First-principles data

r2SCAN+rVV10 with the gap of HSE06, with independent particles run on Sb2O2ClF [Pc] finished: extinction coefficient k of the film at 193 nm = 1.27, film n at 193 nm = 2.29
r2SCAN, with independent particles run on tetragonal Ta2ReB2 (tantalum rhenium boride) [P4/mbm] finished: extinction coefficient k of the film at 193 nm = 2.31, film n at 193 nm = 1.99, layer thickness d (OD = 3, λ = 193 nm) = 46 nm